DFT (r2SCAN) gives neutral H_i in NiRh2Ta (P4/mmm) (32-atom cell, from the pure elements) a formation energy of 0.0 eV.

HSE12s predicts that Co substituting for As in Sc4Sb2AsTe (P2/m) (1 in 4) has a density of states within about 0.4 eV of the Fermi level of 0.243 states/eV per atom.

DFT (r2SCAN) gives the (100) surface plane of Cu2Nb (I4/mmm) (5.4 Å film) a mean distance to the nearest neighbour of 2.482 Å, a distance between the film's outermost nuclei of 3.933 Å and a shortest distance between two atoms of 2.420 Å.

DFT (r2SCAN) predicts that Ca3SSi (Imma) has a hole mass (harmonic mean over directions) of 0.775 m_e, a shear modulus (Hill average) of 17.82 GPa, a Young's modulus (Hill average) of 46.70 GPa, a Poisson's ratio (Hill average) of 0.310, a longitudinal speed of sound in a polycrystal of 5.548 km/s and a transverse speed of sound in a polycrystal of 2.911 km/s.